DFT results

According to HSE06, a regular Si-O bond near the interface of amorphous HfO2 on amorphous SiO2 (1.3 Å into the amorphous SiO2 from interface 1, total charge 0, reaction: among the atoms of Si-O + HCl, a step that breaks Cl-H and forms O-H and Si-Cl) (remark: one path at one site in one model; a more direct path may be much lower; more than one step, with one saddle converged; not checked against measurements) has a barrier for the forward reaction of 2.65 eV.
At the r2SCAN level, a Si dangling bond (backed by two Si and one Ge) near the interface of SiO2 on Si0.5Ge0.5(001) strained to Si (0.8 Å into the Si0.5Ge0.5 from interface 2, total charge 0, reaction: Si-H + HF → Si-F + H2) (remark: one path at one site in one model; the reactants have a lower arrangement; not checked against measurements) shows a barrier for the forward reaction of 1.40 eV and an energy of the final state relative to the initial state of -0.34 eV.
According to r2SCAN, a Si dangling bond (three C back-bonds) near the nitrided SiO₂/4H-SiC(0001) and (000-1) interfaces (0.7 Å into the 4H-SiC from interface 1, the Si face, (0001), of 4H-SiC against nitrided SiO2, total charge 0, reaction: Si-F + H2O → Si-OH + HF) (remark: one path at one site in one model; an end point may not be fully relaxed; the path dips below its start; not checked against measurements) has a barrier for the forward reaction of 1.25 eV and an energy of the final state relative to the initial state of -0.27 eV.
According to RPBE, a regular Si-Si bond near the SiO₂/Si(001) interface (model 2) (1.9 Å into the Si from interface 1, total charge 0, reaction: Si-Si + NH3 → Si-NH2 + H-Si) (remark: one path at one site in one model; an end point may not be fully relaxed; more than one step, with one saddle converged; the path dips below its start; not checked against measurements) has a barrier for the forward reaction of 1.94 eV.
According to RPBE, a Ge dangling bond (backed by three Si) near the interface of SiO2 on relaxed Si0.75Ge0.25(001) (0.5 Å into the Si0.75Ge0.25 from interface 2, total charge 0, reaction: Ge• + H2O → Ge-OH + H) (remark: one path at one site in one model; the released atom ends up bonded, not free; the reactants have a lower arrangement; not checked against measurements) has a barrier for the forward reaction of 0.95 eV and an energy of the final state relative to the initial state of 0.38 eV.
At the HISS level, an intact O site in the near-interface region of amorphous Al₂O₃ on SnO(001) (2.6 Å into the amorphous Al2O3 from interface 2, total charge +1, reaction: O-H → H on another O, sought towards the channel's middle) (remark: one path at one site in one model; not checked against measurements) shows a barrier for the forward reaction of 0.07 eV, an activation energy of the reverse reaction of 1.28 eV and an energy of the final state relative to the initial state of -1.21 eV.
At the RPBE level, a regular Si–O bond near the a-SiO₂/β-Ga₂O₃(-201) interface (1.7 Å into the amorphous SiO2 from interface 1, total charge 0, reaction: Si-O + H2O → Si-OH + H-O) (remark: one path at one site in one model; the bonds that change differ from those named; not checked against measurements) shows a barrier for the forward reaction of 0.12 eV, an activation energy of the reverse reaction of 1.08 eV and an energy of the final state relative to the initial state of -0.96 eV.
At the HISS level, V_O near the Al₂O₃/Al₀.₂₅Ga₀.₇₅N(0001) interface (1.1 Å into the amorphous Al2O3 from interface 1, the Ga face, (0001), of Al0.25Ga0.75N against Al2O3, total charge +2, reaction: H in the O vacancy + H on a nearby anion → the vacancy + H2) (remark: one path at one site in one model; the reactants have a lower arrangement; not checked against measurements) shows a barrier for the forward reaction of 0.59 eV and an energy of the final state relative to the initial state of 0.37 eV.